DFT results

r2SCAN run on a-InGaZnO₄, Ga atom (with a share of the trapped electrons; neighbours O at 1.85, 1.86 and 1.93 Å; nearest metal Zn at 2.50 Å; 2.21 Å from the defect) at interstitial H (charge -1; as a hydroxyl; nearest metals Ga at 2.2 Å, Zn at 2.3 Å, Ga at 2.7 Å, Ga at 2.7 Å and In at 3.0 Å) (remark: such values missed their lab check; a learned potential made the glass; metals trap two of the electrons, and in HSE06 such forms are almost never as stable as charge +1) finished: quadrupole coupling C_Q of ⁷¹Ga = 6.8 MHz, field-gradient asymmetry η = 0.51